a-In–Ga–Zn–O with cation ratio In:Ga:Zn = 2:1:1, O atom (bonded to 1 In, 1 Ga and 2 Zn; 3.09 Å from the defect) at an O vacancy (charge 0; the missing O was bonded to 3 In and 1 Zn; nearest metals In at 1.8 Å, Zn at 2.1 Å, In at 2.3 Å, In at 2.3 Å and Ga at 3.3 Å) by LAK on r²SCAN geometries (remark: such values missed their lab check; a learned potential made the glass) -> NQCC C_Q for ¹⁷O 3.81 MHz
NiAl in Pm-3m, randomly placed Ti atoms on Al sites, 11.8 per 100 lattice sites, or 24% of the Al sites, atoms at rest, averaged over directions by r²SCAN + Kubo-Greenwood on PBEsol geometries -> residual resistivity ρ0 70.6 μΩ-cm, residual electrical resistivity normalized by defect concentration 6.0 μΩ cm per % of sites
reaction in which HF₂⁻, accompanied by NH₄⁺, splits the Si–N bond of the silicon nitride model fragment Si(OH)₃-N(SiH₃)₂ in an aqueous medium, 3 further explicit waters, etchant at 1 mol/L, its parts already together, associative path by ωB97M-V/C-PCM//B3LYP-D4 (remark: this method missed its lab check) -> Gibbs free energy at 25 °C of adduct intermediate Int1 referenced to the infinitely separated reactants 30.1 kJ/mol
Cu in No. 225, gallium impurity atom on the (111) facet, unreconstructed, with the A step (close-packed, with a square microfacet), on the vicinal (557) surface with terraces 12.4 Å wide, one Ga per 7.6 Å of step, with Ga in place of a step-edge Cu atom by PBEsol (remark: converged only to about 0.04 eV) -> work function minus that of the bare surface 0.05 eV
the reaction O2* → 2 O* on Ru(0001) precovered with 3.1 Me-amd per nm², 1.59 nm² cell, Me-amd: N,N'-dimethylacetamidinate by optB88-vdW//rev-vdW-DF2 (remark: the same calculation in rev-vdW-DF2 missed its lab check on clean surfaces' barriers; any barrier to entering the layer is left out) -> transition-state energy relative to the gas-phase reactant -2.60 eV
monoclinic HfO₂, complex of hafnium-site indium and hafnium-site zirconium, charge -1 by r2SCAN -> O Bader charge (one atom, 0.7 Å from the defect center) -1.28 e, q_Bader(O) for one atom 2.4 Å from the defect center (lower of 2 distinct values at this distance) -1.36 e, Bader charge of one O atom 2.4 Å from the defect center (higher value of the 2 types at that distance) -1.29 e, O Bader charge (one atom, 2.5 Å from the defect center) -1.28 e, Hf Bader charge (one atom, 2.7 Å from the defect center) 2.64 e, q_Bader(O) for one atom 2.9 Å from the defect center (lower of 2 distinct values at this distance) -1.36 e
Zr substituting for Al at the Σ5 (310)[001] symmetric tilt grain boundary in θ-CuAl2, substituting on the most compressed Al site, one solute atom per 0.91 nm² by r2SCAN (remark: not checked against measurements) -> segregation energy E_seg (zero: solute substituting in bulk CuAl₂, negative: bound) 1.29 eV
F-43m GaP containing 7.7×10²⁰ cm⁻³ of Si_Ga defects (3.12% of Ga sites), periodic array of neutral dopants, at the undoped r2SCAN lattice, no spin-orbit coupling by HSE06 on r²SCAN geometries (remark: this method missed its lab check; the sampled k-points may miss some valleys) -> Fermi level relative to the valence band maximum 2.423 eV, conduction-electron optical mass m_opt 0.438 m_e, plasma energy Ep without background dielectric screening 1.56 eV
amorphous Ga₂O₃, Ga atom (neighbours O at 1.82, 1.84, 1.86 and 1.86 Å; nearest metal Ga at 2.97 Å; 4.01 Å from the defect) at an O vacancy holding one H (charge 0; as H on metal; the missing O was bonded to 3 Ga; nearest metals Ga at 1.9 Å, Ga at 2.1 Å, Ga at 2.1 Å, Ga at 3.1 Å and Ga at 3.6 Å) by LAK on r²SCAN geometries (remark: not checked against measurements; a learned potential made the glass; the isotropic part lacks core polarization; this form is never the stable one in HSE06) -> ⁶⁹Ga Fermi-contact hyperfine constant 157 MHz, ⁶⁹Ga hyperfine tensor principal component with the smallest absolute value 152 MHz, principal ⁶⁹Ga HFCC (middle in magnitude) 152 MHz, principal ⁶⁹Ga HFCC (largest in magnitude) 167 MHz
Si(110):H (1 H per top Si), etch step (*Si)SiF3 → *SiF + SiF2(g) (SiF2 leaving; once the site has reacted with 2 HF), 1.25 nm² cell by HSE06-D3(BJ)//r²SCAN+rVV10 (remark: r2SCAN+rVV10 missed its lab check on barriers; a lower path may exist; may include the relief of strain in an etched pit) -> backward activation energy Ea,b (adsorbed products as reference) 1.13 eV
a-In–Ga–Zn–O with cation ratio In:Ga:Zn = 1:1:2, Zn atom (neighbours O at 1.94, 1.99 and 2.03 Å; H at 1.67 Å; nearest metal Zn at 2.69 Å; 1.67 Å from the defect) at an O vacancy with one H 2.1 Å away (charge -1; as H on metal; the missing O was bonded to 1 Ga and 3 Zn; the metals nearest to the vacant site are Ga at 1.5 Å, Zn at 1.7 Å, Zn at 1.8 Å, Zn at 2.0 Å and Zn at 3.3 Å) by LAK on r²SCAN geometries (remark: such values missed their lab check; a learned potential made the glass; it may ionize in a larger cell; metals trap two of the electrons, and in HSE06 such forms are almost never as stable as charge +1) -> C_Q(⁶⁷Zn) 11.0 MHz, EFG tensor asymmetry 0.77
a-In–Ga–Zn–O with cation ratio In:Ga:Zn = 1:3:6, O atom (bonded to 1 In, 1 Ga and 2 Zn at 1.83 to 2.33 Å), defect-free, quenched sample 5 by r²SCAN with semicore states (remark: such values missed their lab check; a learned potential made the glass) -> NQCC C_Q for ¹⁷O 3.27 MHz
clean (111) surface of bixbyite Sc₂O₃, reaction Sc(Me2amd)2* + H(Me2amd)(g) → Sc(Me2amd)3* + H* (on O) (Me2amd = N,N'-dimethylacetamidinate) at a top Sc atom (originally bonded to 5 O), 1.67 nm² cell by ωB97M-V//r²SCAN+rVV10 (remark: not checked against measurements; a state may be metastable) -> ΔE_uptake of the ligand -0.23 eV
a-In–Ga–Zn–O with cation ratio In:Ga:Zn = 2:3:1, Ga atom (bonded to 4 O; 3.72 Å from the defect) at an O vacancy holding one H (charge +1; as H on metal; the missing O was bonded to 2 Ga and 1 Zn; nearest metals Ga at 1.7 Å, Zn at 2.2 Å, Ga at 2.2 Å, Zn at 2.8 Å and Ga at 3.2 Å) by r2SCAN (remark: not checked against measurements; a learned potential made the glass; includes a lasting rearrangement of the glass; without the cell's charged background, about 0.2 eV higher per unit of positive charge; with the core hole its sign may differ) -> initial-state chemical shift of the Ga 1s binding energy from its mean in the defect-free film 0.14 eV, change in the atom's initial-state Ga 1s binding energy on introducing the defect 0.18 eV
PtSSe (Se-Pt-S from the bottom) on SnS₂ bilayer midway between AbC AbC and AbC BcA stacking, sites lettered from the bottom, anions in capitals, strained to a common lattice by rev-vdW-DF2 (remark: not checked against measurements; sensitive to the choice of valence shells) -> relative energy with respect to AbC AbC stacking 19.03 meV per unit cell, perpendicular distance between facing atomic planes of neighbouring layers 3.077 Å
aqueous [WOF₃(OH)(H₂O)]⁻ + e⁻ = [WF₃(OH)₃]²⁻ by r²SCAN-D4/SMD//B3LYP-D4 with no outer waters and a literature proton hydration energy (remark: the same calculation in ωB97M-V/SMD missed its lab check; the method's mean absolute error on like measurements is 0.26 V) -> standard electrode potential vs SHE -1.80 V
aqueous [MoO2(C2HO4)2(C2O4)]²⁻, distorted octahedral, singlet, ligand bound by 4 carboxyl O, protonated at carboxyl O ×2; ligand, in any protonation state: oxalate by ωB97M-V/SMD//B3LYP-D4 with no outer waters -> smallest Mo–O_carboxyl WBI 0.24, WBI_max for Mo–O(carboxyl) 0.50, min. Wiberg BO for Mo–O(oxo) 1.78, WBI_max(Mo=O) 1.82
rearranged, initially bare monoclinic ZrO₂(001) surface at an adsorbed HF coverage of 11.2 nm⁻², reaction HF(g) → HF(surface, split or whole), 1.07 nm² cell by rev-vdW-DF2//r²SCAN+rVV10 (remark: not checked against measurements; a rebuilt layer, which a real surface needn't reach) -> mean reaction energy between zero coverage and this coverage -1.54 eV, avg. reaction energy, initial coverage 8.4 nm⁻², final coverage as stated -1.17 eV
elementary step BH₂OC(CH₃)(CHC(CH₃)(O))* → BHOC(CH₃)(CHC(CH₃)(O))* + H* over the Ir(100) slab by rev-vdW-DF2 (remark: this method missed its lab check; a bond is so stretched that an adsorbate may be little more than its pieces; a lower, chelated state may have been missed; no saddle was found on the path) -> energy of the highest point on the proposed path relative to the adsorbed reactant 0.00 eV
the reaction Al(CH3)2* → Al(CH3)* + CH3* on Al/Rh-terminated RhAl(110) precovered with 9.9 Al per nm², 1.01 nm² cell by harmonic transition-state theory on RPBE//rev-vdW-DF2 (remark: the saddle is mainly another motion than the bond's breaking) -> log10 of the forward rate constant in s⁻¹ at 200 °C 12.6, log10 of the forward rate constant in s⁻¹ at 300 °C 12.6, log10 of the forward rate constant in s⁻¹ at 400 °C 12.6, log10 of the reverse rate coefficient in s⁻¹ per surface site at 300 °C, for unit coverages of the reacting species 0.8
the second transition state in the aqueous cleavage of the Si-Si bond of Si(OH)3-SiH2CH3 (a cluster model of carbon-doped silicon) by F⁻, 3 further explicit waters, etchant at 1 mol/L, associative path; at this point: Si-Si breaks by B3LYP-D4/C-PCM -> distance between the central Si and the leaving Si 3.185 Å, imag. freq. (abs. value) 158 cm^-1
otherwise clean InAs(110) surface, reaction PH2* → PH* + H* (decomposition of an adsorbed fragment; the group's H moves to a surface As atom that is three or more bonds from its site) at two bonded surface atoms (In-PH2 and As-H), 1.57 nm² cell by RPBE//r²SCAN+rVV10 (remark: r2SCAN+rVV10 missed its lab check on barriers; the surface rearranged as it relaxed) -> forward activation energy 1.53 eV, reverse barrier 0.36 eV
a-In–Ga–Zn–O with cation ratio In:Ga:Zn = 5:1:6, O atom (bonded to 3 In and 1 Zn at 2.00 to 2.21 Å), defect-free, quenched sample 5 by LAK on r²SCAN geometries (remark: such values missed their lab check; a learned potential made the glass) -> NQCC C_Q for ¹⁷O -2.42 MHz
sinoite (Si₂N₂O), complex of silicon-site boron and silicon-site phosphorus, charge 0, C1 symmetry, atom: the defect's B, with 3 N as neighbours by r2SCAN -> single-atom spring constant k_max along the stiffest direction with all other atoms clamped 37.7 eV/Å², on-site IFC (intermediate axis, other atoms fixed) 36.9 eV/Å², on-site force constant along the softest direction (all other atoms fixed) 10.8 eV/Å²
SiO₂-covered Si(001) (model #4), Si atom (bonded to 1 F at 1.57 Å and 3 O at 1.61 to 1.62 Å; bonded to the added F; 3.4 Å into the amorphous SiO2 from the interface) at a Si dangling bond (backed by three O) with added F (charge 0; 2.6 Å into the amorphous SiO2 from the interface) in a stack by r²SCAN ΔSCF on HSE06 geometries (remark: atoms' shifts narrowly missed their lab check; one small model of the interface; the frozen core made Si's shifts 12% too large in test molecules) -> EB(Si 2p, with defect) − EB(Si 2p, same atom without defect) 0.95 eV
a-In–Ga–Zn–O with cation ratio In:Ga:Zn = 3:1:1, O atom (bonded to 1 In, 1 Ga and 1 Zn; 3.96 Å from the defect) at an O vacancy holding one H (charge +1; as H on metal; the missing O was bonded to 3 In; nearest metals In at 2.0 Å, In at 2.1 Å, In at 2.3 Å, Zn at 2.8 Å and Ga at 3.3 Å) by r2SCAN (remark: such values missed their lab check; a learned potential made the glass; includes a lasting rearrangement of the glass) -> NQCC C_Q for ¹⁷O 5.20 MHz, EFG tensor asymmetry 0.31
Al₄Sb₃As in No. 215, arsenic-site fluorine, an ordered alloy, with the pure elements as reservoirs by r²SCAN+rVV10 with HSE06 band edges (remark: not checked against measurements) -> defect formation energy E^f for a mid-gap Fermi level -1.08 eV, stable charge state q at midgap EF 0.00 e
θ-CuAl₂(001) (Al-terminated)/WC-type TaN(0001) (N-terminated) CSL interface with Si in place of Cu, most stable site, one solute atom per 1.08 nm², matched at 3:15 surface cells, rotated by 15°, TaN strained by 0.1% and -3.7% by r2SCAN (remark: an idealized interface, with no sites tried inside the TaN) -> nearest Cu neighbour distance from the Si solute 2.36 Å, nearest Al neighbour distance from the Si solute 2.54 Å, Voronoi volume VV of solute Si 14.1 Å³
HfZrO4 in Pc, C on O's site next to Si on Hf's site, polar orthorhombic phase, Hf and Zr in alternate (001) planes, charge -1, spin 1/2, on the O site with 2 Hf and 2 Zr at a mean 2.19 Å, about C1 symmetry, nucleus: Si with 3 O at 1.67 to 1.74 Å and 1 C at 1.87 Å, part of the defect, 1.87 Å from the atom with the most spin by r²SCAN on HSE06 geometries (remark: this charge is never the stable one; the isotropic part lacks core polarization) -> ²⁹Si isotropic hyperfine coupling constant 42.7 MHz, ²⁹Si anisotropic hyperfine parameter b (with A∥ = a + 2b) 1.01 MHz
zincblende InP in No. 216, complex of phosphorus-site sulfur and a hydrogen interstitial, charge 0, C3v symmetry, local vibrational mode: the highest of 4 found about its light atoms, mainly a stretch of In-H by r2SCAN (remark: the structure may be metastable in r2SCAN; rough, as the stretch pulls hard on its neighbours) -> mode frequency (harmonic) 1335 cm^-1, harmonic vibrational frequency (64-site supercell, single k-point) 1333 cm^-1, wavenumber ν̃ in the harmonic approximation for ²H on the defect's H site 947 cm^-1
As-doped β-Ga₂O₃ (C2/m, 4.17% of Ga sites substituted, 1.6×10²¹ cm⁻³), periodic array of neutral dopants, site beside 6 O, at the undoped r2SCAN lattice, site symmetry m, no spin-orbit coupling by r2SCAN (remark: not checked against measurements; another form is close in energy, and other methods may prefer it) -> calculated average energy of the As s in-gap band measured from the valence-band maximum 1.69 eV, calculated As-s impurity band bottom relative to EV 1.49 eV, calculated maximum energy of the As s-like band in the gap above the valence band edge 1.79 eV, percentage occupation of the As s level in the gap 100 %, percentage of the As s defect level within the gap projected onto As 28 %
rupture of the Si–N linkage upon HF₂⁻ attack on Si(OH)₃–NHSiH₃ (a molecular model of silicon nitride) in aqueous media, 4 further explicit waters, etchant at 1 mol/L, associative path by LC-ωPBE-D3(BJ)/SMD//B3LYP-D4 (remark: this method missed its lab check) -> Gibbs free energy of the product complex relative to the separated reactants at 25 °C -30.2 kJ/mol